DFT results

| Compound | Symmetry | Theory | Formation energy [eV/atom] | experimental value |
|---|---|---|---|---|
| gadolinium aluminate (GdAlO3) | Imma | r2SCAN | -3.57 | GdAlO3 (perovskite, Pnma): formation enthalpy -1785 kJ/mol (298 K) |
| RuTaO4 | I41md | r2SCAN | -2.22 | - |
| La4SiO8 | Pnma | r2SCAN | -3.63 | - |
| Na3Ca3GaP4 | P63mc | r2SCAN | -0.97 | - |
| Al3O3N | Pnma | r2SCAN | -2.77 | - |
| half-Heusler LiMgAs | - | r2SCAN | -0.89 | - |
| Sr2CuGe2O7 | P-421m | r2SCAN | -2.18 | - |
| BiCdO2Cl | P21/m | r2SCAN+rVV10 | -1.44 | - |
| La2B3Br | P-6m2 | r2SCAN | -0.96 | - |
| Ba4Nb3O10 | I4/mmm | r2SCAN | -3.08 | - |
| SiAs4Se8 | F-43m | r2SCAN+rVV10 | -0.17 | - |
| FePdSbO6 | P-31c | r2SCAN+U | -1.25 | - |
| Pr2SiO4(CN2) | P-1 | r2SCAN | -2.54 | - |
| Rb2Sc2InTe6 | C2/m | r2SCAN+rVV10 | -1.09 | - |
| LiTiTe2 | P-3m1 | r2SCAN | -0.98 | - |
| rhodium(III) bromide (RhBr3) | C2/m | r2SCAN+rVV10 | -0.56 | formation enthalpy -50 kcal/mol (298 K) |
| Y3MnAlS7 | P63 | r2SCAN | -1.95 | - |
| Na5InS4 | P21/m | r2SCAN | -1.23 | - |
| SbSeI | Pnma | r2SCAN+rVV10 | -0.37 | formation enthalpy -22.3 kcal/mol (vapour pressure measurement) |
| Au2SnS3 | Cmc21 | r2SCAN+rVV10 | -0.20 | - |
| Sn2SeS | P21/m | r2SCAN+rVV10 | -0.50 | - |
| CrMoO3 | R-3 | r2SCAN+U | -2.15 | - |
| hcp cadmium | P63/mmc | r2SCAN | 0.00 | Cd (α): formation enthalpy -0.14 kcal/mol (298 K, relative to gamma Cd) |
| Hf2ZrC2 | R-3m | r2SCAN | -0.87 | - |